Sc3Ni2Cu in P-3m1 by r2SCAN → density of states within about 0.4 eV of the Fermi level 0.664 states/eV per atom, shear modulus (Hill average) 44.38 GPa, Young's modulus (Hill average) 117.3 GPa, elastic constant C11 170.5 GPa, elastic constant C12 80.99 GPa, elastic constant C13 76.94 GPa
Ta4Zr3C7 in R3m, under biaxial strain of -1.5% in the (0001) plane by r2SCAN → density of states within about 0.4 eV of the Fermi level 0.256 states/eV per atom, energy relative to the unstrained cell 10.42 meV/atom, mean in-plane stress, positive in tension -9.518 GPa
Co2AlSi in Fm-3m, spins ferromagnetic by OFR2 → density of states within about 0.4 eV of the Fermi level 0.317 states/eV per atom, spin polarisation near the Fermi level 52.11 %, largest spin moment on one atom 0.642 μB
Y4GeBiSe2 in Imma, under biaxial strain of -2% in the (001) plane by PBEsol → density of states within about 0.4 eV of the Fermi level 0.287 states/eV per atom, energy relative to the unstrained cell 13.02 meV/atom, mean in-plane stress, positive in tension -4.258 GPa